Task: estimate the DD-PBE0 on HSE06 geometries result for the Al vacancy (VAl) in θ-Al2O3 in C2/m (charge -1, spin 1, on the Al site with 4 O at a mean 1.77 Å, about C2h symmetry, nucleus: Al with 4 O at 1.73 to 1.80 Å, 3.2 Å from the atom with the most spin, mean of 2 alike) (remark: the sign means little, as η is near 1).
Answer: quadrupole coupling eQVzz/h of ²⁷Al -5.30 MHz

Task: estimate the PBEsol on HSE06 geometries result for a complex of substitutional O on the N site and a H interstitial defect (O_N–H_i) in wurtzite AlN (charge +1, spin 1/2, about Cs symmetry, nucleus: Al with 4 N at 1.88 to 1.90 Å, 3.96 Å from the atom with the most spin, mean of 2 alike) (remark: this charge is never the stable one; the sign means little, as η is near 1).
Answer: quadrupole coupling eQVzz/h of ²⁷Al 1.98 MHz